Relaxed structures from a DFT study of a Ga vacancy near the interface of HfO2 on GaN(0001)

They can include metastable forms and reference structures, such as a clean host or a free molecule. Learned potentials proposed many of the starting structures, and made any amorphous part.

A periodic cell (Ga74H4Hf36N75O73, charge +4, net moment 1 μB), relaxed in r2SCAN:
262
Lattice="11.4785 0 0 -0.4415 11.47 0 0.3635 -0.1144 23.3649" pbc="T T T"
N 10.305 7.963 0.013
N 1.034 10.418 0.003
N 6.727 0.471 0.073
N 8.959 2.724 0.123
N 5.775 3.498 0.109
N 0.61 1.78 0.168
N 1.905 7.146 0.188
N 7.026 8.711 0.207
N 3.672 1.096 0.321
N 2.587 4.123 0.272
N 8.048 5.728 0.278
N 4.871 6.505 0.29
N 9.357 11.036 0.269
N 11.104 4.853 0.404
N 4.151 9.385 0.36
Ga 8.873 9.16 0.606
Ga 2.818 10.707 0.697
Ga 8.497 0.948 0.753
Ga 5.414 1.726 0.824
Ga 10.737 3.052 0.838
Ga 7.546 3.884 0.793
Ga 4.398 4.669 0.774
Ga 9.893 6.229 0.776
Ga 0.13 0.055 0.879
Ga 2.282 2.328 0.931
Ga 1.341 5.466 0.873
Ga 5.862 10.138 0.851
Ga 6.664 6.942 0.961
Ga 3.507 7.673 1.01
N 8.496 0.832 2.731
N 8.893 9.229 2.671
N 2.743 10.732 2.721
N 0.077 0.038 2.803
N 5.419 1.585 2.769
N 10.739 3.136 2.829
N 7.612 3.87 2.763
N 4.513 4.605 2.77
N 9.798 6.189 2.772
N 5.793 10.004 2.814
N 2.302 2.341 2.865
N 6.674 6.925 2.871
N 1.601 5.708 3.029
N 3.31 7.478 3.047
Ga 6.74 0.321 3.424
Ga 3.683 1.08 3.417
Ga 8.948 2.605 3.419
Ga 5.859 3.355 3.417
Ga 11.129 4.949 3.449
Ga 8.015 5.613 3.449
Ga 7.106 8.738 3.42
Ga 9.324 10.994 3.395
Ga 0.525 1.872 3.478
Ga 2.816 4.1 3.474
Ga 4.95 6.315 3.488
Ga 9.875 7.887 3.51
Ga 4.019 9.48 3.453
Ga 1.073 10.568 3.519
N 2.126 6.888 3.631
N 1.955 7.055 5.071
N 3.647 1.003 5.35
N 0.996 10.19 5.348
N 9.365 10.959 5.34
N 6.744 0.264 5.357
N 0.54 1.778 5.401
N 8.943 2.557 5.37
N 5.854 3.322 5.357
N 2.772 4.064 5.394
N 11.137 4.854 5.382
N 8.061 5.62 5.385
N 4.982 6.36 5.399
N 10.248 7.914 5.351
N 7.184 8.678 5.364
N 4.088 9.43 5.368
Ga 0.541 8.401 5.92
Ga 11.537 0.011 6.033
Ga 8.495 0.774 6.019
Ga 5.423 1.53 5.991
Ga 2.318 2.267 6.012
Ga 10.693 3.061 6.049
Ga 7.618 3.822 6.018
Ga 4.542 4.577 6.035
Ga 1.426 5.293 6
Ga 6.745 6.901 6.041
Ga 3.691 7.648 5.992
Ga 5.865 9.955 6.018
Ga 2.791 10.705 6.034
Ga 9.814 6.102 6.056
Ga 8.912 9.217 6.064
N 5.419 1.495 7.91
N 2.313 2.27 7.934
N 4.529 4.576 7.948
N 1.422 5.347 7.935
N 3.605 7.624 7.919
N 0.544 8.365 7.862
N 5.841 9.912 7.947
N 2.751 10.679 7.94
N 11.567 -0.016 7.95
N 8.502 0.728 7.956
N 10.709 3.054 8.002
N 7.621 3.805 7.95
N 9.81 6.108 7.979
N 6.712 6.887 7.976
N 8.93 9.166 7.985
Ga 5.843 3.273 8.549
Ga 0.973 10.17 8.543
Ga 6.728 0.219 8.597
Ga 3.658 1.007 8.553
Ga 0.566 1.755 8.616
Ga 8.925 2.507 8.593
Ga 2.768 4.051 8.556
Ga 11.133 4.851 8.647
Ga 8.028 5.598 8.602
Ga 4.942 6.356 8.611
Ga 1.857 7.12 8.602
Ga 10.239 7.887 8.632
Ga 4.082 9.406 8.598
Ga 7.16 8.664 8.666
Ga 9.378 10.939 8.662
N 6.727 0.188 10.526
N 3.672 0.99 10.458
N 8.915 2.47 10.548
N 5.83 3.245 10.457
N 2.788 4.025 10.478
N 7.998 5.577 10.529
N 4.054 9.396 10.535
N 0.953 10.17 10.462
N 0.585 1.752 10.576
N 11.132 4.851 10.639
N 4.901 6.349 10.561
N 1.821 7.104 10.559
N 10.215 7.875 10.577
N 7.143 8.662 10.606
N 9.395 10.923 10.605
Ga 7.566 3.773 11.039
Ga 2.399 2.251 11.122
Ga 10.689 3.025 11.073
Ga 4.55 4.519 11.136
Ga 1.497 5.264 11.139
Ga 0.492 8.429 11.114
Ga 2.725 10.695 11.057
Ga 11.601 -0.047 11.237
Ga 8.461 0.657 11.181
Ga 5.427 1.482 11.155
Ga 6.693 6.876 11.172
Ga 3.583 7.641 11.193
Ga 9.721 6.114 11.283
Ga 5.791 9.928 11.273
Ga 8.907 9.146 11.355
O 2.48 10.988 12.83
O 10.583 2.807 12.923
O 7.486 3.624 12.886
O 2.092 5.24 12.939
H 8.898 9.232 12.905
O 5.412 1.238 12.95
O 2.526 2.322 13.002
O 4.824 4.199 12.957
O 9.213 6.244 13.036
O 6.397 6.82 13.004
O 0.627 8.587 12.978
O 0.323 0.031 13.107
O 8.307 0.588 13.102
O 3.377 7.826 13.068
O 5.637 9.901 13.12
Hf 0.686 1.888 13.921
Hf 8.8 2.448 13.883
Hf 1.513 6.995 13.887
Hf 3.943 0.761 14.102
Hf 6.478 5.036 14.111
Hf 5.1 7.955 14.191
Hf 1.21 10.152 14.312
Hf 3.376 4.313 14.356
O 11.392 5.939 14.626
Hf 6.862 11.004 14.596
O 4.711 5.986 14.651
O 8.759 4.125 15.01
Hf 9.379 6.197 14.974
O 6.77 8.948 14.956
O 1.878 0.785 15.147
O 1.467 3.366 15.102
O 3.079 10.388 15.111
O 10.428 1.829 15.33
O 4.02 2.447 15.41
O 2.39 5.869 15.419
O 5.574 0.315 15.526
O 1.404 8.252 15.469
O 7.733 1.722 15.559
O 7.38 6.351 15.642
O 5.927 4.07 15.811
O 11.322 10.176 15.785
O 8.502 10.656 15.876
O 4.214 8.286 16.122
Hf 0.642 4.857 16.244
O 9.657 7.913 16.223
Hf 10.619 0.15 16.637
Hf 5.987 2.151 16.677
Hf 7.742 8.694 16.65
O 9.907 5.243 16.756
Hf 4.164 10.295 16.803
Hf 2.5 2.047 16.86
Hf 9.234 3.094 16.869
Hf 2.891 7.05 17.034
Hf -0.02 8.559 17.121
O 6.199 10.086 17.114
O 2.366 4.131 17.25
Hf 6.503 5.42 17.426
O 4.446 5.77 17.403
O 0.733 6.498 17.412
O 0.822 1.258 17.607
O 7.433 3.421 17.607
O 11.232 3.632 17.596
O 3.495 0.366 17.652
O 1.992 8.812 17.909
O 9.727 1.42 17.988
O 6.683 7.461 17.958
O 10.591 10.174 18.148
O 4.202 2.644 18.207
O 6.073 0.861 18.355
O 8.158 9.44 18.638
Hf 10.291 5.563 18.715
O 8.332 5.82 18.721
Hf 3.598 4.517 18.838
O 4.377 9.765 18.838
O 10.653 7.57 19.056
Hf 6.356 10.478 19.11
Hf 11.455 2.339 19.18
O 5.709 4.7 19.237
O 2.884 6.631 19.263
Hf 4.271 0.95 19.593
O 1.79 3.328 19.56
O 9.897 3.716 19.569
Hf 7.737 7.508 19.741
Hf 2.819 8.894 19.734
Hf 9.615 10.432 19.881
O 11.34 0.582 20.247
O 2.359 10.752 20.276
O 8.322 0.084 20.36
O 6.399 8.906 20.481
O 5.674 -0.084 20.735
O 5.424 2.357 20.769
O 9.013 8.644 20.896
O 3.802 4.626 21.027
O 9.866 5.883 21.017
O 2.751 1.573 21.142
Hf 6 4.261 21.122
Hf 10.79 7.723 21.111
O 7.813 3.272 21.217
O 6.713 6.396 21.217
O 1.37 8.044 21.18
O 3.982 8.022 21.201
O 11.118 9.839 21.169
O 11.396 2.858 21.34
O 1.156 5.303 21.282
Hf 7.039 1.208 21.419
Hf 2.738 6.38 21.422
Hf 1.398 -0.012 21.452
Hf 1.835 3.397 21.624
Hf 9.739 3.915 21.571
Hf 5.743 8.038 22.108
H 9.797 10.946 22.617
H 3.961 1.103 22.671
H 8.267 5.847 22.654
Ga 1.046 8.448 23.22

A periodic cell (Ga74H4Hf36N75O73, charge +3), relaxed in r2SCAN:
262
Lattice="11.4785 0 0 -0.4415 11.47 0 0.3635 -0.1144 23.3649" pbc="T T T"
N 10.303 7.96 0.012
N 1.035 10.414 0.005
N 6.727 0.473 0.072
N 8.957 2.717 0.122
N 5.769 3.496 0.102
N 0.611 1.773 0.167
N 1.9 7.137 0.184
N 7.027 8.707 0.207
N 3.67 1.098 0.324
N 2.571 4.131 0.26
N 11.089 4.843 0.332
N 8.042 5.724 0.273
N 4.862 6.505 0.273
N 4.152 9.388 0.33
N 9.358 11.031 0.273
Ga 8.872 9.155 0.619
Ga 2.821 10.707 0.703
Ga 8.497 0.943 0.759
Ga 5.411 1.725 0.829
Ga 10.738 3.051 0.839
Ga 7.542 3.88 0.794
Ga 4.388 4.669 0.779
Ga 9.889 6.218 0.775
Ga 0.131 0.051 0.886
Ga 2.28 2.333 0.938
Ga 1.321 5.467 0.919
Ga 5.859 10.136 0.852
Ga 6.654 6.936 0.966
Ga 3.5 7.678 1.03
N 8.496 0.827 2.733
N 8.9 9.217 2.675
N 2.744 10.732 2.719
N 0.083 0.027 2.807
N 5.418 1.581 2.77
N 10.742 3.136 2.824
N 7.61 3.866 2.761
N 4.512 4.599 2.766
N 9.795 6.179 2.764
N 5.79 9.997 2.811
N 2.305 2.354 2.867
N 6.658 6.916 2.873
N 1.565 5.673 2.998
N 3.334 7.503 3.025
Ga 6.735 0.312 3.422
Ga 3.674 1.081 3.415
Ga 8.951 2.605 3.415
Ga 5.85 3.358 3.414
Ga 11.155 4.958 3.445
Ga 8.009 5.615 3.444
Ga 7.106 8.726 3.416
Ga 4.003 9.442 3.439
Ga 9.327 10.987 3.394
Ga 0.533 1.868 3.474
Ga 2.789 4.15 3.471
Ga 4.898 6.33 3.486
N 1.934 7.069 3.539
Ga 9.912 7.878 3.501
Ga 1.074 10.525 3.512
N 1.927 7.073 5.109
N 3.646 0.999 5.35
N 9.365 10.955 5.34
N 6.743 0.257 5.356
N 0.54 1.775 5.399
N 8.946 2.554 5.369
N 5.856 3.317 5.357
N 2.773 4.059 5.399
N 11.14 4.853 5.383
N 8.062 5.617 5.382
N 4.982 6.355 5.404
N 10.249 7.912 5.35
N 7.183 8.674 5.362
N 4.084 9.422 5.364
N 0.993 10.185 5.35
Ga 0.569 8.369 5.906
Ga 11.543 0.002 6.024
Ga 8.496 0.769 6.012
Ga 5.421 1.526 5.985
Ga 2.32 2.271 6.005
Ga 10.698 3.064 6.041
Ga 7.619 3.82 6.011
Ga 4.54 4.574 6.028
Ga 1.439 5.316 5.979
Ga 9.818 6.101 6.047
Ga 6.737 6.895 6.032
Ga 3.663 7.63 5.97
Ga 5.856 9.945 6.008
Ga 2.788 10.697 6.024
Ga 8.917 9.207 6.054
N 11.566 -0.018 7.947
N 5.418 1.492 7.908
N 2.312 2.267 7.933
N 7.62 3.803 7.948
N 4.53 4.572 7.948
N 1.422 5.346 7.932
N 3.603 7.622 7.916
N 0.54 8.366 7.867
N 5.839 9.91 7.944
N 2.749 10.677 7.937
N 8.501 0.727 7.954
N 10.709 3.052 8
N 9.809 6.107 7.976
N 6.712 6.884 7.974
N 8.928 9.164 7.981
Ga 3.655 1.003 8.546
Ga 5.842 3.271 8.544
Ga 2.765 4.052 8.546
Ga 0.97 10.165 8.536
Ga 6.726 0.215 8.59
Ga 0.565 1.753 8.607
Ga 8.926 2.506 8.587
Ga 11.136 4.851 8.636
Ga 8.029 5.598 8.596
Ga 4.939 6.357 8.601
Ga 1.855 7.12 8.595
Ga 10.242 7.887 8.624
Ga 4.079 9.401 8.587
Ga 7.159 8.662 8.657
Ga 9.378 10.936 8.653
N 6.726 0.187 10.524
N 3.671 0.99 10.455
N 8.915 2.47 10.547
N 5.83 3.244 10.456
N 2.787 4.026 10.474
N 7.998 5.577 10.527
N 4.053 9.396 10.532
N 0.953 10.172 10.461
N 0.584 1.753 10.573
N 11.131 4.852 10.637
N 4.901 6.349 10.558
N 1.82 7.104 10.561
N 10.214 7.875 10.575
N 7.142 8.662 10.601
N 9.395 10.924 10.602
Ga 7.566 3.773 11.036
Ga 2.398 2.252 11.115
Ga 10.689 3.026 11.067
Ga 4.549 4.52 11.128
Ga 1.496 5.266 11.133
Ga 0.491 8.43 11.108
Ga 2.725 10.696 11.054
Ga 11.601 -0.046 11.232
Ga 8.461 0.657 11.176
Ga 5.426 1.48 11.152
Ga 6.691 6.876 11.166
Ga 3.583 7.641 11.188
Ga 9.72 6.115 11.28
Ga 8.906 9.146 11.349
Ga 5.79 9.927 11.268
O 2.484 10.988 12.831
O 5.41 1.239 12.95
O 10.584 2.808 12.92
O 7.487 3.628 12.886
O 2.091 5.242 12.937
H 8.895 9.235 12.899
O 2.525 2.325 12.999
O 4.823 4.203 12.954
O 9.215 6.246 13.037
O 6.398 6.827 13.002
O 0.627 8.592 12.975
O 0.325 0.036 13.105
O 8.307 0.59 13.1
O 3.379 7.83 13.068
O 5.639 9.902 13.119
Hf 0.688 1.893 13.92
Hf 8.8 2.451 13.882
Hf 1.514 7 13.883
Hf 3.942 0.765 14.104
Hf 6.477 5.041 14.109
Hf 5.102 7.961 14.191
Hf 1.21 10.156 14.311
Hf 3.373 4.319 14.352
O 11.393 5.944 14.626
O 4.711 5.989 14.647
Hf 6.862 11.012 14.598
O 8.77 4.127 15.009
Hf 9.38 6.202 14.976
O 6.77 8.955 14.962
O 1.88 0.792 15.146
O 1.466 3.373 15.103
O 3.077 10.394 15.117
O 10.429 1.833 15.329
O 4.017 2.454 15.41
O 2.392 5.875 15.416
O 5.572 0.32 15.53
O 1.402 8.259 15.463
O 7.731 1.725 15.553
O 7.381 6.351 15.639
O 5.934 4.072 15.808
O 11.321 10.183 15.784
O 8.501 10.665 15.878
O 4.217 8.291 16.122
Hf 0.643 4.865 16.247
O 9.658 7.92 16.222
Hf 10.624 0.159 16.641
Hf 5.985 2.157 16.682
Hf 7.744 8.707 16.658
O 9.91 5.251 16.759
Hf 4.162 10.299 16.812
Hf 2.503 2.061 16.868
Hf 9.239 3.102 16.867
Hf 2.896 7.051 17.038
Hf -0.017 8.564 17.122
O 6.195 10.091 17.122
O 2.366 4.146 17.254
Hf 6.508 5.424 17.43
O 4.456 5.77 17.394
O 0.737 6.51 17.406
O 0.82 1.265 17.598
O 7.438 3.425 17.607
O 11.233 3.637 17.599
O 3.496 0.379 17.66
O 1.998 8.823 17.902
O 9.727 1.428 17.989
O 6.69 7.466 17.96
O 10.591 10.18 18.147
O 4.217 2.659 18.197
O 6.075 0.865 18.354
O 8.157 9.453 18.641
Hf 10.293 5.571 18.727
O 8.335 5.827 18.722
Hf 3.604 4.533 18.847
O 4.377 9.77 18.844
O 10.664 7.58 19.054
Hf 6.355 10.483 19.121
Hf 11.462 2.347 19.187
O 5.714 4.714 19.242
O 2.891 6.635 19.242
Hf 4.278 0.966 19.602
O 1.808 3.303 19.553
O 9.917 3.731 19.588
Hf 2.816 8.889 19.736
Hf 7.735 7.512 19.754
Hf 9.618 10.441 19.884
O 11.353 0.583 20.24
O 2.366 10.752 20.288
O 8.327 0.095 20.366
O 6.399 8.909 20.489
O 5.68 -0.068 20.738
O 5.438 2.372 20.761
O 9.017 8.654 20.892
O 3.807 4.635 21.027
O 9.863 5.901 21.011
Hf 6.012 4.278 21.135
Hf 10.794 7.734 21.116
O 2.763 1.578 21.153
O 7.828 3.296 21.227
O 1.162 5.299 21.222
O 6.722 6.399 21.218
O 1.375 8.043 21.175
O 3.987 8.001 21.179
O 11.121 9.846 21.17
O 11.407 2.85 21.339
Hf 7.048 1.227 21.428
Hf 1.405 -0.007 21.463
Hf 2.733 6.381 21.454
Hf 1.84 3.403 21.631
Hf 9.768 3.932 21.599
Hf 5.731 8.044 22.124
H 9.798 10.937 22.621
H 3.959 1.106 22.674
H 8.254 5.846 22.651
Ga 1.044 8.443 23.244

A periodic cell (Ga74H4Hf36N75O73, charge +2, net moment 1 μB), relaxed in r2SCAN:
262
Lattice="11.4785 0 0 -0.4415 11.47 0 0.3635 -0.1144 23.3649" pbc="T T T"
N 6.761 0.52 0.05
N 10.346 7.961 0.013
N 1.071 10.433 0.001
N 8.974 2.737 0.116
N 5.776 3.535 0.108
N 0.64 1.806 0.172
N 8.076 5.724 0.243
N 4.905 6.512 0.165
N 7.079 8.721 0.194
N 4.218 9.473 0.187
N 3.687 1.15 0.318
N 2.573 4.192 0.282
N 11.116 4.852 0.337
N 1.951 7.166 0.259
N 9.396 11.043 0.272
Ga 8.921 9.159 0.638
Ga 2.873 10.744 0.681
Ga 8.529 0.959 0.751
Ga 5.435 1.759 0.823
Ga 10.751 3.063 0.841
Ga 7.555 3.895 0.796
Ga 4.398 4.715 0.79
Ga 9.909 6.217 0.784
Ga 5.911 10.173 0.817
Ga 0.172 0.074 0.885
Ga 6.691 6.946 0.942
Ga 2.3 2.379 0.955
Ga 1.315 5.507 0.994
Ga 3.616 7.757 1.034
N 8.534 0.826 2.723
N 8.987 9.192 2.683
N 2.798 10.776 2.696
N 0.129 0.013 2.808
N 5.431 1.62 2.767
N 10.714 3.076 2.822
N 7.605 3.866 2.763
N 4.485 4.667 2.773
N 9.797 6.143 2.77
N 6.749 6.916 2.841
N 5.909 10.079 2.767
N 2.307 2.398 2.882
N 3.747 7.761 2.869
N 1.389 5.619 3.109
Ga 6.769 0.354 3.41
Ga 3.683 1.108 3.403
Ga 8.931 2.587 3.418
Ga 5.825 3.406 3.407
Ga 8.022 5.618 3.442
Ga 4.931 6.444 3.426
Ga 7.155 8.735 3.38
Ga 4.13 9.492 3.388
Ga 9.362 10.974 3.386
Ga 0.543 1.852 3.478
Ga 2.77 4.201 3.509
Ga 11.062 4.857 3.475
Ga 10.017 7.838 3.51
Ga 1.136 10.502 3.498
N 1.315 6.903 3.751
N 1.71 6.982 5.149
N 3.625 1.001 5.345
N 7.154 8.677 5.342
N 4.062 9.439 5.345
N 0.977 10.158 5.343
N 9.349 10.946 5.339
N 6.722 0.262 5.351
N 0.519 1.763 5.407
N 8.908 2.537 5.375
N 5.823 3.325 5.355
N 2.737 4.059 5.432
N 11.066 4.805 5.418
N 8.024 5.611 5.388
N 4.943 6.362 5.372
N 10.198 7.895 5.387
Ga 3.591 7.63 5.861
Ga 11.532 -0.018 6.016
Ga 8.472 0.752 6.013
Ga 5.399 1.528 5.975
Ga 2.301 2.262 6.007
Ga 7.587 3.816 6.008
Ga 4.511 4.592 6.016
Ga 1.358 5.255 6.045
Ga 6.694 6.9 6.012
Ga 0.5 8.364 5.96
Ga 8.881 9.195 6.046
Ga 5.828 9.941 5.993
Ga 2.771 10.691 6.01
Ga 10.654 3.026 6.061
Ga 9.772 6.088 6.068
N 11.541 -0.028 7.947
N 5.393 1.488 7.905
N 2.285 2.256 7.939
N 4.499 4.569 7.943
N 3.549 7.612 7.858
N 0.497 8.366 7.908
N 5.809 9.904 7.936
N 2.717 10.672 7.931
N 8.474 0.715 7.959
N 10.675 3.033 8.021
N 7.593 3.795 7.95
N 1.377 5.321 7.98
N 9.774 6.097 8
N 6.678 6.882 7.964
N 8.895 9.159 7.984
Ga 3.631 0.992 8.54
Ga 5.812 3.269 8.537
Ga 0.945 10.163 8.546
Ga 6.696 0.205 8.586
Ga 0.539 1.739 8.613
Ga 8.891 2.493 8.595
Ga 2.742 4.038 8.553
Ga 7.989 5.592 8.596
Ga 4.895 6.363 8.57
Ga 1.823 7.11 8.592
Ga 10.2 7.88 8.641
Ga 7.125 8.659 8.649
Ga 4.043 9.383 8.557
Ga 11.091 4.834 8.662
Ga 9.352 10.927 8.655
N 6.701 0.179 10.524
N 3.648 0.98 10.451
N 5.806 3.239 10.452
N 2.767 4.015 10.481
N 7.967 5.569 10.531
N 4.871 6.347 10.538
N 4.028 9.386 10.514
N 0.93 10.167 10.472
N 0.561 1.743 10.58
N 8.888 2.46 10.557
N 1.795 7.096 10.564
N 10.183 7.865 10.594
N 7.114 8.659 10.597
N 9.372 10.917 10.609
N 11.101 4.841 10.66
Ga 7.54 3.764 11.043
Ga 5.401 1.475 11.144
Ga 2.378 2.241 11.117
Ga 10.664 3.011 11.077
Ga 4.528 4.519 11.122
Ga 1.473 5.256 11.135
Ga 0.466 8.422 11.112
Ga 2.705 10.686 11.052
Ga 11.578 -0.053 11.242
Ga 8.434 0.648 11.185
Ga 6.658 6.873 11.152
Ga 3.559 7.636 11.181
Ga 9.687 6.104 11.293
Ga 5.761 9.919 11.267
Ga 8.875 9.14 11.354
O 2.483 10.978 12.833
O 5.386 1.249 12.941
O 10.572 2.791 12.93
O 7.48 3.62 12.895
O 4.822 4.211 12.945
O 2.09 5.236 12.934
H 8.862 9.229 12.904
O 2.515 2.315 12.998
O 6.383 6.834 12.989
O 0.615 8.586 12.978
O 0.318 0.03 13.114
O 8.289 0.583 13.112
O 9.182 6.222 13.051
O 3.372 7.827 13.063
O 5.617 9.897 13.122
Hf 0.685 1.887 13.93
Hf 8.791 2.444 13.897
Hf 1.515 6.995 13.878
Hf 3.936 0.762 14.108
Hf 6.481 5.053 14.106
Hf 5.102 7.973 14.184
Hf 3.381 4.321 14.349
Hf 1.211 10.148 14.313
O 11.395 5.937 14.616
O 4.714 5.991 14.642
Hf 6.868 11.007 14.629
O 8.776 4.116 15.023
Hf 9.386 6.193 14.988
O 6.789 8.948 14.951
O 1.472 3.369 15.105
O 3.074 10.39 15.124
O 1.879 0.789 15.152
O 10.434 1.833 15.343
O 4.017 2.459 15.408
O 2.395 5.87 15.408
O 5.565 0.326 15.527
O 1.409 8.254 15.456
O 7.734 1.71 15.567
O 7.389 6.352 15.637
O 5.949 4.071 15.799
O -0.149 10.178 15.789
O 8.523 10.664 15.877
O 4.232 8.293 16.113
Hf 0.651 4.861 16.245
O 9.67 7.914 16.229
Hf 10.642 0.158 16.652
Hf 5.982 2.161 16.686
Hf 7.756 8.698 16.656
O 9.934 5.241 16.757
Hf 4.164 10.298 16.819
Hf 2.515 2.072 16.88
Hf 9.251 3.102 16.887
Hf 2.913 7.043 17.031
Hf 0.005 8.56 17.13
O 6.213 10.106 17.095
O 2.372 4.152 17.262
Hf 6.515 5.422 17.437
O 4.474 5.757 17.372
O 0.749 6.51 17.391
O 0.837 1.269 17.611
O 7.442 3.428 17.611
O 11.251 3.636 17.609
O 3.513 0.386 17.666
O 2.022 8.826 17.892
O 9.741 1.425 17.998
O 6.707 7.467 17.957
O 4.226 2.673 18.198
O 10.62 10.183 18.154
O 6.091 0.871 18.346
O 8.183 9.467 18.623
Hf 10.323 5.571 18.733
O 8.372 5.842 18.7
O 4.409 9.735 18.829
Hf 3.606 4.566 18.867
O 10.72 7.581 19.056
Hf 6.374 10.484 19.11
Hf 11.475 2.352 19.204
O 2.906 6.629 19.196
O 5.72 4.736 19.251
Hf 4.298 0.988 19.611
O 1.81 3.326 19.569
O 9.917 3.728 19.584
Hf 2.85 8.843 19.731
Hf 7.772 7.515 19.753
Hf 9.643 10.439 19.887
O 11.374 0.587 20.261
O 2.419 10.729 20.286
O 8.351 0.097 20.356
O 6.439 8.918 20.473
O 5.705 -0.057 20.716
O 5.456 2.389 20.764
O 9.067 8.65 20.882
O 3.833 4.638 21.044
O 9.913 5.904 20.989
O 2.771 1.585 21.138
Hf 10.856 7.732 21.121
O 4.048 7.927 21.122
O 11.175 9.832 21.142
O 7.834 3.309 21.227
Hf 6.016 4.319 21.16
O 1.22 5.328 21.242
O 6.797 6.398 21.186
O 1.445 8.033 21.213
O 11.409 2.877 21.342
Hf 1.454 -0.029 21.448
Hf 7.072 1.245 21.409
Hf 9.763 3.946 21.604
Hf 2.793 6.38 21.59
Hf 1.837 3.42 21.652
Hf 5.764 8.074 22.127
H 8.277 5.855 22.625
H 9.833 10.945 22.621
H 3.974 1.167 22.67
Ga 1.086 8.456 23.285
